Calculated properties

| compound | space group | theory | remark | calculated onset above band gap [eV] | onset of direct absorption at 10 per μm [eV] | direct absorption at 589 nm [per μm] | efficiency of an ideal solar cell 0.5 μm thick by direct absorption [%] |
|---|---|---|---|---|---|---|---|
| Rb2Se4UY | P2/m, #10 | r2SCAN+rVV10 shifted to the HSE06 gap | - | 0.05 | 1.38 | 7.3 | 29.0 |
| CeCs2PmS4 | P2/m, #10 | r2SCAN+rVV10 shifted to the HSE06 gap | 4f levels left out | 0.31 | 5.18 | 0.00 | 4.4 |
| GeHg2O4 | Fddd, #70 | r2SCAN shifted to the HSE06 gap | - | 0.37 | 3.96 | 0.00 | 5.6 |
| CdCeFrTe3 | Cmcm, #63 | r2SCAN+rVV10 shifted to the HSE06 gap | - | 0.89 | 3.79 | 0.00 | 2.9 |